DFT results

According to r²SCAN, a Ga atom (bonded to 4 O; 3.89 Å from the defect) at an O vacancy holding one H (charge +1; as H on metal; the missing O was bonded to 1 In and 2 Ga; nearest metals Ga at 1.7 Å, In at 2.2 Å, Ga at 2.5 Å, Zn at 3.0 Å and Ga at 3.5 Å) in low-density amorphous structure of InGaZnO4 at 5.53 grams per cubic centimetre (remark: not checked against measurements; a learned potential made the glass; without the cell's charged background, about 0.2 eV higher per unit of positive charge; with the core hole its sign may differ) has an initial-state Ga 1s binding-energy shift (relative to its element's mean in the defect-free film) of 0.27 eV and an initial-state Ga 1s binding-energy shift (relative to the same atom without the defect) of 0.01 eV. According to r²SCAN, a Ga atom (bonded to 4 O; 3.81 Å from the defect) at an O vacancy (charge 0; the missing O was bonded to 3 Ga; nearest metals Ga at 1.4 Å, Ga at 1.6 Å, Ga at 2.3 Å, Zn at 3.2 Å and Ga at 3.3 Å) in amorphous Ga-Zn oxide (Ga:Zn = 2:1) (remark: not checked against measurements; a learned potential made the glass; with the core hole its sign may differ) has an initial-state Ga 1s binding-energy shift (relative to its element's mean in the defect-free film) of -0.21 eV and an initial-state Ga 1s binding-energy shift (relative to the same atom without the defect) of -0.01 eV. At the r²SCAN level, a Ga atom (bonded to 5 O; 3.78 Å from the defect) at an O vacancy (charge +2; the missing O was bonded to 1 Ga and 3 Zn; nearest metals Ga at 2.5 Å, Zn at 2.6 Å, Zn at 2.7 Å, Zn at 2.8 Å and Ga at 3.6 Å) in amorphous Ga-Zn oxide (Ga:Zn = 1:1) (remark: not checked against measurements; a learned potential made the glass; includes a lasting rearrangement of the glass; without the cell's charged background, about 0.2 eV higher per unit of positive charge; with the core hole its sign may differ) shows an initial-state Ga 1s binding-energy shift (relative to its element's mean in the defect-free film) of -0.50 eV and an initial-state Ga 1s binding-energy shift (relative to the same atom without the defect) of -0.54 eV. At the r²SCAN level, a Ga atom (neighbours O at 1.84, 1.98, 1.98 and 2.01 Å; H at 1.60 Å; nearest metal Ga at 2.92 Å; 1.6 Å from the defect) at an O vacancy holding two H (charge 0; as two H on metals; the missing O was bonded to 3 Ga; nearest metals Ga at 1.6 Å, Ga at 1.8 Å, Ga at 2.7 Å, Ga at 2.8 Å and Ga at 3.4 Å) in Ga2O3 in the amorphous phase (remark: not checked against measurements; a learned potential made the glass; with the core hole its sign may differ) shows an initial-state Ga 1s binding-energy shift (relative to its element's mean in the defect-free film) of 0.29 eV and an initial-state Ga 1s binding-energy shift (relative to the same atom without the defect) of 0.21 eV. According to r²SCAN, a Ga atom (bonded to 4 O; 2.66 Å from the defect) at an O vacancy holding one H (charge -1; as H on metal; the missing O was bonded to 1 In and 2 Ga; nearest metals Ga at 1.9 Å, In at 2.5 Å, Ga at 2.7 Å, In at 3.0 Å and In at 3.6 Å) in a-InGaZnO (In:Ga:Zn = 1:2:1) (remark: not checked against measurements; a learned potential made the glass; metals trap two of the electrons, and in HSE06 such forms are almost never as stable as charge +1; includes a lasting rearrangement of the glass; without the cell's charged background, about 0.2 eV higher per unit of positive charge; with the core hole its sign may differ) has an initial-state Ga 1s binding-energy shift (relative to its element's mean in the defect-free film) of 0.73 eV and an initial-state Ga 1s binding-energy shift (relative to the same atom without the defect) of 0.42 eV. At the r²SCAN level, a Ga atom (bonded to 4 O; to 5 O without the defect; 2.25 Å from the defect) at an O vacancy holding one H (charge -1; as H on metal; the missing O was bonded to 4 Ga; nearest metals Ga at 1.7 Å, Ga at 2.0 Å, Ga at 2.2 Å, Ga at 2.2 Å and Ga at 3.3 Å) in amorphous indium gallium oxide with an atomic In:Ga ratio of 1:2 (remark: not checked against measurements; a learned potential made the glass; it may ionize in a larger cell; metals trap two of the electrons, and in HSE06 such forms are almost never as stable as charge +1; without the cell's charged background, about 0.2 eV higher per unit of positive charge; with the core hole its sign may differ) shows an initial-state Ga 1s binding-energy shift (relative to its element's mean in the defect-free film) of 0.16 eV and an initial-state Ga 1s binding-energy shift (relative to the same atom without the defect) of 0.46 eV. According to r²SCAN, a Ga atom (bonded to 4 O; 2.40 Å from the defect) at interstitial H (charge +1; as a hydroxyl; nearest metals Ga at 2.4 Å, Zn at 2.7 Å, Zn at 2.8 Å, Zn at 2.9 Å and Ga at 3.0 Å) in a-InGaZnO (In:Ga:Zn = 3:1:1) (remark: not checked against measurements; a learned potential made the glass; without the cell's charged background, about 0.2 eV higher per unit of positive charge; with the core hole its sign may differ) has an initial-state Ga 1s binding-energy shift (relative to its element's mean in the defect-free film) of 0.17 eV and an initial-state Ga 1s binding-energy shift (relative to the same atom without the defect) of 0.20 eV.